{"formula": "C₂₄H₂₀Cl₂CuN₄O₄", "sg": "No. 2", "xc": "r2SCAN+rVV10", "Cl quadrupolar coupling constant CQ (absolute value) [MHz]": 4.64, "highest zero-field quadrupole resonance frequency of the Cl nuclei [MHz]": 2.68}
{"formula": "Ba2PdZn3Ge4", "sg": "P-4m2", "xc": "r2SCAN", "Pd quadrupolar coupling constant CQ (absolute value) [MHz]": 27.9, "highest zero-field quadrupole resonance frequency of the Pd nuclei [MHz]": 8.38}
{"formula": "As₃GdMn₃Na₃O₁₅", "sg": "No. 176", "xc": "r2SCAN+U", "Gd quadrupolar coupling constant CQ (absolute value) [MHz]": 296, "highest zero-field quadrupole resonance frequency of the Gd nuclei [MHz]": 148, "electric field gradient Vzz at Mn [×10²¹ V/m²]": 2.32, "asymmetry parameter η of the Mn EFG tensor": 0.92, "Mn quadrupolar coupling constant CQ (absolute value) [MHz]": 18.5, "highest zero-field quadrupole resonance frequency of the Mn nuclei [MHz]": 4.95}
{"formula": "AlNi₂Y₅", "sg": "No. 140", "xc": "r2SCAN", "Al quadrupolar coupling constant CQ (absolute value) [MHz]": 3.44, "highest zero-field quadrupole resonance frequency of the Al nuclei [MHz]": 1.03}
{"formula": "Dy2Ni2In", "sg": "Cmmm", "xc": "r2SCAN", "In quadrupolar coupling constant CQ (absolute value) [MHz]": 233, "highest zero-field quadrupole resonance frequency of the In nuclei [MHz]": 38.6}
{"formula": "C14H15BrClN3O3", "sg": "P-1", "xc": "r2SCAN+rVV10", "Cl quadrupolar coupling constant CQ (absolute value) [MHz]": 71.9, "highest zero-field quadrupole resonance frequency of the Cl nuclei [MHz]": 36.1}
{"formula": "ordered LaRh₂Ge₀.₅Si₁.₅", "sg": "No. 115", "xc": "r2SCAN", "Ge quadrupolar coupling constant CQ (absolute value) [MHz]": 39.5, "highest zero-field quadrupole resonance frequency of the Ge nuclei [MHz]": 6.59}
{"formula": "Cs2CoFeS4", "sg": "Fddd", "xc": "r2SCAN+rVV10", "Co quadrupolar coupling constant CQ (absolute value) [MHz]": 107, "highest zero-field quadrupole resonance frequency of the Co nuclei [MHz]": 22.4, "electric field gradient Vzz at Fe [×10²¹ V/m²]": -2.09, "asymmetry parameter η of the Fe EFG tensor": 0.92, "electric field gradient Vzz at S [×10²¹ V/m²]": -4.68, "asymmetry parameter η of the S EFG tensor": 0.35}
{"formula": "Co₂NNiZn", "sg": "No. 123", "xc": "r2SCAN", "Ni quadrupolar coupling constant CQ (absolute value) [MHz]": 13.5, "highest zero-field quadrupole resonance frequency of the Ni nuclei [MHz]": 6.77, "electric field gradient Vzz at Zn [×10²¹ V/m²]": -0.66, "asymmetry parameter η of the Zn EFG tensor": 0.00, "Zn quadrupolar coupling constant CQ (absolute value) [MHz]": 1.96, "highest zero-field quadrupole resonance frequency of the Zn nuclei [MHz]": 0.587}
{"formula": "CeCsF₆Na", "sg": "No. 163", "xc": "r2SCAN", "Na quadrupolar coupling constant CQ (absolute value) [MHz]": 0.503, "highest zero-field quadrupole resonance frequency of the Na nuclei [MHz]": 0.252, "electric field gradient Vzz at Ce [×10²¹ V/m²]": 6.75, "asymmetry parameter η of the Ce EFG tensor": 0.00, "electric field gradient Vzz at F [×10²¹ V/m²]": 2.16, "asymmetry parameter η of the F EFG tensor": 0.03}
{"formula": "Co2HfIn", "sg": "P4/mmm", "xc": "r2SCAN", "Hf quadrupolar coupling constant CQ (absolute value) [MHz]": 754, "highest zero-field quadrupole resonance frequency of the Hf nuclei [MHz]": 162, "electric field gradient Vzz at In [×10²¹ V/m²]": -11.4, "asymmetry parameter η of the In EFG tensor": 0.00, "In quadrupolar coupling constant CQ (absolute value) [MHz]": 212, "highest zero-field quadrupole resonance frequency of the In nuclei [MHz]": 35.4}
{"formula": "ClIN", "sg": "No. 14", "xc": "r2SCAN+rVV10", "I quadrupolar coupling constant CQ (absolute value) [MHz]": 3090, "highest zero-field quadrupole resonance frequency of the I nuclei [MHz]": 926, "electric field gradient Vzz at Cl [×10²¹ V/m²]": -22.0, "asymmetry parameter η of the Cl EFG tensor": 0.70, "Cl quadrupolar coupling constant CQ (absolute value) [MHz]": 43.5, "highest zero-field quadrupole resonance frequency of the Cl nuclei [MHz]": 23.5}
{"formula": "ClKO₃Pu", "sg": "No. 63", "xc": "r2SCAN+U", "Cl quadrupolar coupling constant CQ (absolute value) [MHz]": 8.57, "highest zero-field quadrupole resonance frequency of the Cl nuclei [MHz]": 4.56}
{"formula": "AlPd₃Zr₂", "sg": "No. 194", "xc": "r2SCAN", "Pd quadrupolar coupling constant CQ (absolute value) [MHz]": 67.2, "highest zero-field quadrupole resonance frequency of the Pd nuclei [MHz]": 18.8, "electric field gradient Vzz at Al [×10²¹ V/m²]": -0.74, "asymmetry parameter η of the Al EFG tensor": 0.00, "Al quadrupolar coupling constant CQ (absolute value) [MHz]": 2.63, "highest zero-field quadrupole resonance frequency of the Al nuclei [MHz]": 0.788}
{"formula": "Al₂GaPtSr", "sg": "No. 107", "xc": "r2SCAN", "Ga quadrupolar coupling constant CQ (absolute value) [MHz]": 2.50, "highest zero-field quadrupole resonance frequency of the Ga nuclei [MHz]": 1.25, "electric field gradient Vzz at Al [×10²¹ V/m²]": 1.75, "asymmetry parameter η of the Al EFG tensor": 0.28, "Al quadrupolar coupling constant CQ (absolute value) [MHz]": 6.19, "highest zero-field quadrupole resonance frequency of the Al nuclei [MHz]": 1.83}
{"formula": "BaCaMnS₃", "sg": "No. 62", "xc": "r2SCAN", "Ca quadrupolar coupling constant CQ (absolute value) [MHz]": 0.640, "highest zero-field quadrupole resonance frequency of the Ca nuclei [MHz]": 0.136, "electric field gradient Vzz at Mn [×10²¹ V/m²]": -0.65, "asymmetry parameter η of the Mn EFG tensor": 0.87, "Mn quadrupolar coupling constant CQ (absolute value) [MHz]": 5.18, "highest zero-field quadrupole resonance frequency of the Mn nuclei [MHz]": 1.40}
{"formula": "AlHfZn₂Zr", "sg": "No. 38", "xc": "r2SCAN", "Zr quadrupolar coupling constant CQ (absolute value) [MHz]": 30.8, "highest zero-field quadrupole resonance frequency of the Zr nuclei [MHz]": 9.21, "electric field gradient Vzz at Al [×10²¹ V/m²]": -1.89, "asymmetry parameter η of the Al EFG tensor": 0.92, "Al quadrupolar coupling constant CQ (absolute value) [MHz]": 6.68, "highest zero-field quadrupole resonance frequency of the Al nuclei [MHz]": 1.79}
{"formula": "Hf2ZrMn", "sg": "P4/mmm", "xc": "r2SCAN", "Zr quadrupolar coupling constant CQ (absolute value) [MHz]": 12.1, "highest zero-field quadrupole resonance frequency of the Zr nuclei [MHz]": 3.62, "electric field gradient Vzz at Mn [×10²¹ V/m²]": -0.99, "asymmetry parameter η of the Mn EFG tensor": 0.00, "Mn quadrupolar coupling constant CQ (absolute value) [MHz]": 7.94, "highest zero-field quadrupole resonance frequency of the Mn nuclei [MHz]": 2.38}
{"formula": "Zr2TaZn", "sg": "P4/mmm", "xc": "r2SCAN", "Ta quadrupolar coupling constant CQ (absolute value) [MHz]": 1618, "highest zero-field quadrupole resonance frequency of the Ta nuclei [MHz]": 347, "electric field gradient Vzz at Zn [×10²¹ V/m²]": -1.73, "asymmetry parameter η of the Zn EFG tensor": 0.00, "Zn quadrupolar coupling constant CQ (absolute value) [MHz]": 5.10, "highest zero-field quadrupole resonance frequency of the Zn nuclei [MHz]": 1.53}
{"formula": "Ge₃Sb₃Ti₁₀", "sg": "No. 189", "xc": "r2SCAN", "Sb quadrupolar coupling constant CQ (absolute value) [MHz]": 156, "highest zero-field quadrupole resonance frequency of the Sb nuclei [MHz]": 42.3}
{"formula": "Ba2Pd4Bi3As", "sg": "P-4m2", "xc": "r2SCAN+rVV10", "As quadrupolar coupling constant CQ (absolute value) [MHz]": 82.0, "highest zero-field quadrupole resonance frequency of the As nuclei [MHz]": 41.0}
{"formula": "Hf6PdSb2", "sg": "P-62m", "xc": "r2SCAN", "Sb quadrupolar coupling constant CQ (absolute value) [MHz]": 9.54, "highest zero-field quadrupole resonance frequency of the Sb nuclei [MHz]": 2.86}
{"formula": "VS (vanadium monosulfide)", "sg": "No. 194", "xc": "r2SCAN", "S quadrupolar coupling constant CQ (absolute value) [MHz]": 1.20, "highest zero-field quadrupole resonance frequency of the S nuclei [MHz]": 0.643}
{"formula": "Gd₂Hf₂O₇ (gadolinium hafnate)", "sg": "No. 12", "xc": "r2SCAN", "Hf quadrupolar coupling constant CQ (absolute value) [MHz]": 641, "highest zero-field quadrupole resonance frequency of the Hf nuclei [MHz]": 129}
{"formula": "C14H11NO", "sg": "P21", "xc": "r2SCAN+rVV10", "N quadrupolar coupling constant CQ (absolute value) [MHz]": 2.04, "highest zero-field quadrupole resonance frequency of the N nuclei [MHz]": 1.87}
{"formula": "ScCoGa4", "sg": "Cmcm", "xc": "r2SCAN", "Co quadrupolar coupling constant CQ (absolute value) [MHz]": 27.9, "highest zero-field quadrupole resonance frequency of the Co nuclei [MHz]": 5.89}
{"formula": "CaGaN", "sg": "No. 129", "xc": "r2SCAN", "Ga quadrupolar coupling constant CQ (absolute value) [MHz]": 79.6, "highest zero-field quadrupole resonance frequency of the Ga nuclei [MHz]": 39.8, "electric field gradient Vzz at N [×10²¹ V/m²]": 2.56, "asymmetry parameter η of the N EFG tensor": 0.00, "N quadrupolar coupling constant CQ (absolute value) [MHz]": 1.27, "highest zero-field quadrupole resonance frequency of the N nuclei [MHz]": 0.949}
{"formula": "MnCuP", "sg": "Pnma", "xc": "r2SCAN", "Cu quadrupolar coupling constant CQ (absolute value) [MHz]": 4.01, "highest zero-field quadrupole resonance frequency of the Cu nuclei [MHz]": 2.01, "electric field gradient Vzz at P [×10²¹ V/m²]": 1.80, "asymmetry parameter η of the P EFG tensor": 0.51}
{"formula": "CaF₉Rb₃V₂", "sg": "No. 164", "xc": "r2SCAN+U", "V quadrupolar coupling constant CQ (absolute value) [MHz]": 0.051, "highest zero-field quadrupole resonance frequency of the V nuclei [MHz]": 0.011}
{"formula": "VMn2NiP2", "sg": "Pmc21", "xc": "r2SCAN", "Ni quadrupolar coupling constant CQ (absolute value) [MHz]": 6.62, "highest zero-field quadrupole resonance frequency of the Ni nuclei [MHz]": 3.46}
{"formula": "La2CuCdAs2O2", "sg": "P-4m2", "xc": "r2SCAN", "As quadrupolar coupling constant CQ (absolute value) [MHz]": 55.5, "highest zero-field quadrupole resonance frequency of the As nuclei [MHz]": 30.3}
{"formula": "Br₆KPbRb₂", "sg": "No. 14", "xc": "r2SCAN+rVV10", "K quadrupolar coupling constant CQ (absolute value) [MHz]": 0.930, "highest zero-field quadrupole resonance frequency of the K nuclei [MHz]": 0.467, "electric field gradient Vzz at Pb [×10²¹ V/m²]": 3.33, "asymmetry parameter η of the Pb EFG tensor": 0.33}